DFT results

Calculations on a polar-face SiO2/4H-SiC structure with one Si atom near the interface replaced by As (2.5 Å into the amorphous SiO2 from interface 2, the C face, (000-1), of 4H-SiC against SiO2, at a site bonded to 1 C + 3 O) with r²SCAN (remark: one site in one model; its depth differs with its charge; the same calculation in HSE06 missed its lab check) yield a defect level (+1/0) above EV of 4H-SiC of 1.09 eV.